First-principles data

Fe10PbSn (space group C2/m, monoclinic); DFT-PBEsol; ρ_calc: 9.752 g/cc; average nearest-neighbor distance: 2.466 Å; unit-cell parameter a: 8.173 Å; b lattice parameter: 8.166 Å; unit cell dimension c: 4.953 Å; cell angle beta (conventional cell): 114.4 °
MnAuZn2 (space group I-4m2), (100) surface, 6.0 Å film; DFT-PBEsol (remark: doubtful); electron spin polarization in an energy window around EF: -22.91 %
AlNi2O4 (space group I41/amd, tetragonal), neutral missing Ni atom, 28-atom cell; DFT-PBEsol; density of states N(E) averaged over approximately EF ± 0.4 eV: 0.376 states/eV per atom; electron spin polarization in an energy window around EF: 65.57 %; total magnetization of the cell: 7.999 μ_B; largest local magnetic moment (spin contribution): 1.352 μ_B
CaGeN (space group P4/nmm), neutral Ge vacancy, 24-atom cell, from the pure elements; vdW-DF3-opt1 (remark: doubtful: it includes the strain energy of another functional's geometry); formation energy E_f: 1.85 eV
BaSb2SnZn (space group Cc, monoclinic), S substituting for Sb (8-fold site), 1 in 12; DFT-HSE06 (remark: doubtful); density of states N(E) averaged over approximately EF ± 0.4 eV: 0.147 states/eV per atom
AsAuSr (11-20) surface (space group P-6m2, hexagonal), 8.8 Å film; DFT-HSE06 (remark: doubtful: this k-mesh is coarse for a metal); ionization energy: 3.57 eV
La3Pd, (100) surface slab, about 7 Å thick, with Y for the outermost La; DFT-PBEsol; average nearest-neighbor distance: 2.834 Å; geometric thickness (center to center of the outermost atoms): 6.138 Å; distance from a substituted site to the nearest host atom in the film: 2.716 Å
BNi (space group C2/c, monoclinic); MS-B86bl; density of states N(E) averaged over approximately EF ± 0.4 eV: 0.460 states/eV per atom
Al2Ni (100) surface (space group C2/m, monoclinic), 12.8 Å film; DFT (LDA) (remark: doubtful: it includes the strain energy of another functional's geometry); E_surf: 1.39 J/m²
Pt3PdNi4 (space group P4mm), (110) surface, 9.5 Å film; optB88-vdW (remark: doubtful: it includes the strain energy of another functional's geometry); E_surf: 2.32 J/m²
TiRuZn (space group I4mm); DFT-HSE06; theoretical largest spacing between adjacent energy levels near the Fermi level: 0.675 eV; theoretical E_LUMO − E_HOMO: 0.675 eV
Rh2CuAl8 (space group C2/m), (010) surface, 13.6 Å film; DFT-PBEsol; work function Φ: 4.38 eV
Na3AsS4 (space group Pmn21); DFT-HSE06; E_onset (α = 10 μm⁻¹): 4.140 eV; reflectance at 589 nm: 10.24 %; index of refraction at 589 nm: 1.941; k at 589 nm: 0.000; index of refraction at 193 nm: 2.236; k at 193 nm: 1.043
PbSe2 (space group I4/mcm, tetragonal), Na substituting for Pb, 1 in 8; DFT (LDA); theoretical E_LUMO − E_HOMO: 0.000 eV
CoNi3Sn2Y4 (space group Cm, monoclinic); DFT-r2SCAN; average distance between Ni and its 9 nearest neighbours: 2.756 Å; average distance between Co and its 9 nearest neighbours: 2.744 Å
Ag3Au2 (001) surface (space group Immm, orthorhombic), 14.3 Å film; DFT (LDA); density of states N(E) averaged over approximately EF ± 0.2 eV: 0.276 states/eV per atom